NaCrGe2O6 [C2/c], (100) surface by r2SCAN+U => surface energy 1.14 J/m2
monoclinic TiS3 [P2_1/m, #11], (102) face by r2SCAN+D4 => surface energy 0.26 J/m2
hexagonal TiCrC2 [P6_3/mmc, #194], (20-21) face, ISPIN = 1 by DFT (PBEsol) => surface energy 2.90 J/m2
monoclinic PbSc2Te4 [C2/m, #12], (100) face by r2SCAN+rVV10 => surface energy 0.29 J/m2